{"formula": "2H-CuGaO2", "sg": "P63/mmc", "case": "+1% (0001) biaxial strain", "xc": "r2SCAN", "static dielectric constant κ": 9.9}
{"formula": "AuInSn", "sg": "Amm2", "case": "-2% [001] uniaxial strain", "xc": "PBEsol", "density of states within about 0.4 eV of the Fermi energy [states/eV per atom]": 0.370, "elastic strain energy [meV/atom]": 1.945, "tension-positive uniaxial stress [GPa]": -0.918}
{"formula": "rhombohedral BaTiO3", "case": "uniaxial ε_[0001] = +3%, ε_⊥ = 0", "xc": "PBEsol", "conduction-band effective mass [m0]": 1.29, "measured": "unstrained BaTiO3 (P4mm): electron mass 6.5 m_e"}
{"formula": "Mg2HfSiO6", "sg": "Cc", "xc": "WC", "conduction-band effective mass [m0]": 0.44}